Calculated properties

We ran PBE on Zn2TiGeO6 (R3) and found that its energy of formation is -1.90 eV per atom.